B2NP (Pmc21, orthorhombic), (110) slab, 12.5 Å thick film by HSE12 -> theoretical minimum direct band gap 2.385 eV
IrCoPtAl (P4mm, tetragonal), (110) slab, 7.8 Å thick film by HSE06 -> theoretical bandgap 0.0 eV
In3Al3P2As4 (C222), neutral Al-on-In antisite (next to 2 As and 2 P), 24-atom cell, from the pure elements by HSE06 (remark: doubtful: it includes the strain energy of another functional's geometry) -> ΔE_f -0.5 eV
CaFe2C2 (Fddd) by PBEsol -> mean atomic volume 11 A^3/atom
Sc10Ga3As3 (P-62m, hexagonal), point defect Ge_Ga, 1 of 6 replaced by r²SCAN -> substitution energy -0.8 eV
Fe2Co3 (P3m1, trigonal), point defect Al_Fe (site 1 of 4), Al doping level: 25% by PBEsol (remark: doubtful) -> unit-cell edge length a 2.487 Å, lattice constant c 19.47 Å, mean dopant-site bond length (CN = 12) 2.473 Å, ΔV_atom/V_atom 1.895 %
Na3ScBr6 (P-31c) by HSE06 -> theoretical bandgap 4.9 eV
hcp tin (P63/mmc, hexagonal), (11-20) slab, 8.4 Å thick film by vdW-DF2 -> WF 4.3 eV; vs measured: Sn (I41/amd): work function 4.39 eV (approximate, photoelectric threshold)
MgPb2SSe2 (Imm2) by TASK -> theoretical bandgap 1.5 eV
Fe2NiGa (I4/mmm, tetragonal), (100) slab, 3.5 Å thick film by HSE06 -> magnetic moment 1.6 μB per atom
Rb2AuCuTe2, (100) slab, around 8 Å in thickness, indices relative to the ordered structure's axes, outermost Rb exchanged for Tl by TASK -> theoretical bandgap 0.9 eV
Ti4MoC4 (I4/m, tetragonal), (100) slab, 13.5 Å thick film by r²SCAN -> N(E) within ~0.2 eV of E_F 0.467 states/eV per atom